Computed values

elementary step cyclo[CCHCH(O)CH2CH2CH]* + O* -> cyclo[CCCH2CH2CH(O)CH]* + OH* on the Ru(0001) surface; harmonic transition-state theory on RPBE//rev-vdW-DF2; log10 of the forward rate constant in s⁻¹ (200 °C, per site at unit coverages) -1.8; log10 of the forward rate constant in s⁻¹ (300 °C, per site at unit coverages) 0.8; log10 of the forward rate constant in s⁻¹ (400 °C, per site at unit coverages) 2.7; log10 of the backward rate constant in s⁻¹ (300 °C, per site at unit coverages) 5.0
splitting of surface-bound C2H2 into 2 surface-bound CH fragments on rhodium(111) with a pre-existing boron coverage of 23.8 atoms per nm², surface cell area 1.01 nm²; harmonic transition-state theory on RPBE//rev-vdW-DF2 (remark: the surface itself rearranges; the layer rearranges into a lower form than its reference; the layer has a lower arrangement that the search missed; counts from the reactant's rearranged layer; the top may be too high, as its layer is in a higher form than the reactant's); log10 of the forward rate constant in s⁻¹ (200 °C) -1.0; log10 of the forward rate constant in s⁻¹ (300 °C) 1.4; log10 of the forward rate constant in s⁻¹ (400 °C) 3.1; log10 of the backward rate constant in s⁻¹ (300 °C, per site at unit coverages) 0.1
reaction Al(CH3CH(CH3)O)(N(CH3)2)* → Al(CH3CH(CH3)O)* + N(CH3)2* on Al-terminated γ-TiAl(110); harmonic transition-state theory on RPBE//rev-vdW-DF2; log10 of the forward rate constant in s⁻¹ (200 °C) 5.4; log10 of the forward rate constant in s⁻¹ (300 °C) 6.9; log10 of the forward rate constant in s⁻¹ (400 °C) 8.0; log10 of the backward rate constant in s⁻¹ (300 °C, per site at unit coverages) 9.8
surface decomposition of WCl5* to WCl4* + Cl* on the Si termination of tetragonal-phase WSi2(112); harmonic transition-state theory on rev-vdW-DF2 (remark: this method missed its lab check on barriers; a reactant or product has no intact minimum; further bonds break past the saddle); log10 of the forward rate constant in s⁻¹ (200 °C) 11.9; log10 of the forward rate constant in s⁻¹ (300 °C) 12.1; log10 of the forward rate constant in s⁻¹ (400 °C) 12.2; log10 of the reaction probability per collision from the gas (300 °C) 0.0
dissociation of adsorbed W(CH3C(CH2)(CH3)N)((CH3)3CN) into W((CH3)3CN)* and CH3C(CH2)(CH3)N* on W(110); harmonic transition-state theory on rev-vdW-DF2 (remark: this method missed its lab check on barriers; a ligand is bound by another atom than usual); log10 of the forward rate constant in s⁻¹ (200 °C) 5.2; log10 of the forward rate constant in s⁻¹ (300 °C) 6.9; log10 of the forward rate constant in s⁻¹ (400 °C) 8.0
reaction Si3H8* + F* → SiH3SiH2SiH2* + HF* on Si-terminated Mo3Si(110); harmonic transition-state theory on r²SCAN+rVV10//rev-vdW-DF2 (remark: the same calculation in rev-vdW-DF2 missed its lab check on barriers); log10 of the forward rate constant in s⁻¹ (200 °C, per site at unit coverages) -4.8; log10 of the forward rate constant in s⁻¹ (300 °C, per site at unit coverages) -1.6; log10 of the forward rate constant in s⁻¹ (400 °C, per site at unit coverages) 0.6
surface reaction cyclo[CH(O)CH2CH2CHCHCH2CH2CH](ads) → cyclo[C(O)CH2CH2CHCHCH2CH2CH](ads) + H(ads) on Cu(111); harmonic transition-state theory on r²SCAN+rVV10//rev-vdW-DF2 (remark: the same calculation in rev-vdW-DF2 missed its lab check on barriers); log10 of the forward rate constant in s⁻¹ (200 °C) 8.6; log10 of the forward rate constant in s⁻¹ (300 °C) 9.4; log10 of the forward rate constant in s⁻¹ (400 °C) 10.0; log10 of the backward rate constant in s⁻¹ (300 °C, per site at unit coverages) 4.0
Langmuir–Hinshelwood reaction between C6H6* and O* giving cyclo[CCHCHCHCHCH]* and OH* on Mo(321); harmonic transition-state theory on rev-vdW-DF2 (remark: this method missed its lab check on barriers); log10 of the forward rate constant in s⁻¹ (200 °C, per site at unit coverages) -1.0; log10 of the forward rate constant in s⁻¹ (300 °C, per site at unit coverages) 1.5; log10 of the forward rate constant in s⁻¹ (400 °C, per site at unit coverages) 3.3; log10 of the backward rate constant in s⁻¹ (300 °C, per site at unit coverages) 6.0
reaction Al(dmap)I2* → AlI2* + dmap* on Al-terminated θ-CuAl2(001), dmap: 1-dimethylamino-2-propoxide; harmonic transition-state theory on RPBE//rev-vdW-DF2 (remark: DFT didn't follow the whole path); log10 of the forward rate constant in s⁻¹ (200 °C) 2.0; log10 of the forward rate constant in s⁻¹ (300 °C) 4.0; log10 of the forward rate constant in s⁻¹ (400 °C) 5.4; log10 of the backward rate constant in s⁻¹ (300 °C, per site at unit coverages) 4.7; log10 of the reaction probability per collision from the gas (300 °C) -9.4
SiFCH3* → CH3* + SiF* on the Si-terminated C49-TiSi2(021) surface (a < c < b); harmonic transition-state theory on RPBE//rev-vdW-DF2; log10 of the forward rate constant in s⁻¹ (200 °C) -1.5; log10 of the forward rate constant in s⁻¹ (300 °C) 0.9; log10 of the forward rate constant in s⁻¹ (400 °C) 2.6; log10 of the backward rate constant in s⁻¹ (300 °C, per site at unit coverages) -0.8
SiH3I* dissociation to SiH2I* + H* on Ni-terminated δ-Ni2Si(100) (cell axes ordered b < a < c); harmonic transition-state theory on optB88-vdW//rev-vdW-DF2 (remark: the same calculation in rev-vdW-DF2 missed its lab check on barriers; it probably has a faster way to split); log10 of the forward rate constant in s⁻¹ (200 °C) 13.0; log10 of the forward rate constant in s⁻¹ (300 °C) 13.0; log10 of the forward rate constant in s⁻¹ (400 °C) 13.0; log10 of the reaction probability per collision from the gas (300 °C) 0.0
H loss from adsorbed cyclopentadienyl to give cyclo[CCHCHCHCH]* and H* on Ni(111); harmonic transition-state theory on RPBE//rev-vdW-DF2; log10 of the forward rate constant in s⁻¹ (200 °C) 1.2; log10 of the forward rate constant in s⁻¹ (300 °C) 3.4; log10 of the forward rate constant in s⁻¹ (400 °C) 4.9; log10 of the backward rate constant in s⁻¹ (300 °C, per site at unit coverages) 9.0
surface reaction cyclo[C(CH2)CCHCHCH](ads) → cyclo[C(CH)CCHCHCH](ads) + H(ads) on Pt(111); harmonic transition-state theory on optB88-vdW//rev-vdW-DF2 (remark: the same calculation in rev-vdW-DF2 missed its lab check on barriers); log10 of the forward rate constant in s⁻¹ (200 °C) 4.4; log10 of the forward rate constant in s⁻¹ (300 °C) 6.1; log10 of the forward rate constant in s⁻¹ (400 °C) 7.2; log10 of the backward rate constant in s⁻¹ (300 °C, per site at unit coverages) 6.9
reaction NH3* + I* → NH2* + HI* on Si-terminated CoSi2(111); harmonic transition-state theory on optB88-vdW//rev-vdW-DF2 (remark: the same calculation in rev-vdW-DF2 missed its lab check on barriers); log10 of the forward rate constant in s⁻¹ (200 °C, per site at unit coverages) -0.8; log10 of the forward rate constant in s⁻¹ (300 °C, per site at unit coverages) 1.5; log10 of the forward rate constant in s⁻¹ (400 °C, per site at unit coverages) 3.2; log10 of the backward rate constant in s⁻¹ (300 °C, per site at unit coverages) 9.6
surface dissociation step CH3CHCHC* + * → CH3CCHC* + H* on Ni/Si-terminated NiSi(111); harmonic transition-state theory on rev-vdW-DF2 (remark: this method missed its lab check on barriers); log10 of the forward rate constant in s⁻¹ (200 °C) 6.4; log10 of the forward rate constant in s⁻¹ (300 °C) 7.6; log10 of the forward rate constant in s⁻¹ (400 °C) 8.4; log10 of the backward rate constant in s⁻¹ (300 °C, per site at unit coverages) 2.9
elementary step NH2* + O* → NH* + OH* on Al/Ni-terminated NiAl(110); harmonic transition-state theory on rev-vdW-DF2 (remark: this method missed its lab check on barriers; a lower minimum lies just before the saddle); log10 of the forward rate constant in s⁻¹ (200 °C, per site at unit coverages) 3.4; log10 of the forward rate constant in s⁻¹ (300 °C, per site at unit coverages) 5.0; log10 of the forward rate constant in s⁻¹ (400 °C, per site at unit coverages) 6.2